ThBrCl [P21/m], isolated sheet, 2-layer slab
functional: r2SCAN+SOC
work function φ: 4.74 eV